Simulation summary

Crystal, System, Theory, Remark, Result
O vacancy with added NH near the interface of SiO2 on the polar faces of 4H-SiC, "a-SiO₂, 0.7 Å from interface 2 with the C-terminated (0001̄) face of 4H-SiC", DFT-HSE06, one site in one model; its rebonding leaves an atom further out short of a bond, "net spin moment (charge state -1) 1 μB; largest Hirshfeld spin of one atom, on C (charge state -1) 0.54 μB"
the aqueous cleavage of the Ge-Si bond of Ge(SiH3)2(OH)-SiH3 (a cluster model of SiGe) by HF2⁻ with NH4⁺, "3 further explicit waters, etchant at 1 mol/L, its parts already together, direct path with no adduct", r2SCAN-D4/SMD//B3LYP-D4, this method missed its lab check; the change with temperature is unreliable; ωB97M-V's barriers for Ge and SiGe are far above those from measured etch rates, "log10 of the Eyring rate per bond in s⁻¹ (80 °C, 1 mol/L of preassociated etchant) -11.1"